Simulation summary

[r²SCAN] BiSbO₃ [Pna2₁]: volume = 17.7 Å3/atom
[SevenNet-l3i5 (machine-learned potential)] Y₃Co₂Ga [P4/mmm], -1.5% biaxial strain in the (001) plane: volume = 20.0 Å3/atom